At the r2SCAN+rVV10 level, KAgSe in Pnma shows a bulk modulus K of 42 GPa.

At the r²SCAN level, elpasolite cesium sodium bismuth chloride shows a bulk modulus K of 21 GPa.

According to r²SCAN, ScNbIn$_{2}$ in P4/mmm, tetragonal has a bulk modulus K of 100 GPa.

According to r²SCAN, HfO in P-62m has a bulk modulus K of 225 GPa.

According to r2SCAN+rVV10, AgBiOS in P4/nmm, tetragonal has a bulk modulus K of 92 GPa.

According to r2SCAN+rVV10, CsSb$_{4}$O$_{6}$I in P6/mmm, hexagonal has a bulk modulus K of 32 GPa.

According to r2SCAN+rVV10, BaFe$_{4}$S$_{5}$ in Imma, orthorhombic has a bulk modulus K of 36 GPa.

At the r²SCAN level, KHgVO$_{4}$ in Cmcm, orthorhombic shows a bulk modulus K of 50 GPa.

According to r²SCAN, NiPdF$_{4}$ in P2$_{1}$/c, monoclinic has a bulk modulus K of 128 GPa.

At the r²SCAN level, GdPd2Ga in Pnma shows a bulk modulus K of 115 GPa.

At the r²SCAN level, silica (SiO$_{2}$) in I$\bar{4}$2d, tetragonal shows a bulk modulus K of 26 GPa. Experiment gives SiO2 (amorphous) a bulk modulus of 37.8 GPa (298 K).

According to r²SCAN, BaPd$_{2}$Ag$_{2}$In in Cmmm, orthorhombic has a bulk modulus K of 74 GPa.

According to r²SCAN, MgIr$_{2}$Zn in Fm$\bar{3}$m, cubic has a bulk modulus K of 193 GPa.

At the r²SCAN level, Ti5Be2B4 in P-4m2 shows a bulk modulus K of 172 GPa.

According to r2SCAN+U, beta-manganese dioxide has a bulk modulus K of 250 GPa. When it is measured, the bulk modulus is 260 GPa (pyrolusite, isothermal).

According to r²SCAN, Ti$_{5}$Al$_{2}$B$_{4}$ in Immm, orthorhombic has a bulk modulus K of 171 GPa.